Task: estimate the r2SCAN meta-GGA result for CaZrTi2O7 [No. 2].
Answer: shear modulus 92 GPa and Young's modulus 235 GPa

Q: What does r2SCAN meta-GGA give for Ti8N5 [No. 166]?
A: The shear modulus is 99 GPa and the Young's modulus is 258 GPa.

Task: estimate the r2SCAN meta-GGA result for ScHfB4 [No. 47].
Answer: shear modulus 234 GPa and Young's modulus 522 GPa

Task: estimate the r2SCAN+rVV10 result for Zr10Al3Sb3 [No. 189].
Answer: shear modulus 65 GPa and Young's modulus 164 GPa

Task: estimate the r2SCAN+rVV10 result for AuIn24As7Se24 [No. 1].
Answer: shear modulus 14 GPa and Young's modulus 37 GPa

Task: estimate the r2SCAN meta-GGA result for Ba2BiF2 [No. 139].
Answer: shear modulus 18 GPa and Young's modulus 46 GPa

Task: estimate the r2SCAN+rVV10 result for Ba2SiSe2S2 [No. 11].
Answer: shear modulus 19 GPa and Young's modulus 49 GPa

Task: estimate the r2SCAN+rVV10 result for Ni2BiS [I4/mmm].
Answer: shear modulus 29 GPa and Young's modulus 77 GPa

Q: What does r2SCAN+rVV10 give for Pt4SeS3 [P-4m2]?
A: The shear modulus is 31 GPa and the Young's modulus is 86 GPa.

Q: What does GGA-PBEsol give for Lu7Nb8CrC16 [No. 2]?
A: The shear modulus is 168 GPa and the Young's modulus is 405 GPa.

Task: estimate the r2SCAN meta-GGA result for Sn(SeO4)2 (stannic selenate) [No. 147].
Answer: shear modulus 24 GPa and Young's modulus 55 GPa

Q: What does r2SCAN meta-GGA give for VFeCo4Ga2 [No. 123]?
A: The shear modulus is 103 GPa and the Young's modulus is 263 GPa.

Task: estimate the r2SCAN+rVV10 result for Th2ReAl3 [No. 194].
Answer: shear modulus 65 GPa and Young's modulus 164 GPa

Q: What does r2SCAN meta-GGA give for B2 LiMg [No. 221]?
A: The shear modulus is 18 GPa and the Young's modulus is 44 GPa.

Q: What does r2SCAN+U give for LiCrTiO4 (lithium chromium titanium oxide) [No. 95]?
A: The shear modulus is 77 GPa and the Young's modulus is 195 GPa.

Q: What does r2SCAN+rVV10 give for β-LuAlB4?
A: The shear modulus is 164 GPa and the Young's modulus is 382 GPa.

Task: estimate the r2SCAN+rVV10 result for Sb2TeS5 [No. 11].
Answer: shear modulus 7 GPa and Young's modulus 17 GPa

Q: What does r2SCAN meta-GGA give for MoCoAs [Pnma]?
A: The shear modulus is 98 GPa and the Young's modulus is 254 GPa.

Task: estimate the r2SCAN+rVV10 result for HfZrO4 (hafnium zirconate) [No. 14].
Answer: shear modulus 103 GPa and Young's modulus 268 GPa

Q: What does r2SCAN+U give for Ca2CrNbO6 [P21/c]?
A: The shear modulus is 104 GPa and the Young's modulus is 262 GPa.

Q: What does r2SCAN meta-GGA give for Ta7Nb8IrC16 [No. 2]?
A: The shear modulus is 199 GPa and the Young's modulus is 492 GPa.

Task: estimate the r2SCAN meta-GGA result for Ca2ZnSi3 [Fmmm].
Answer: shear modulus 49 GPa and Young's modulus 119 GPa

Task: estimate the r2SCAN meta-GGA result for LaCu3 [No. 166].
Answer: shear modulus 27 GPa and Young's modulus 74 GPa

Task: estimate the GGA-PBEsol result for ZrCuGe [No. 62].
Answer: shear modulus 80 GPa and Young's modulus 204 GPa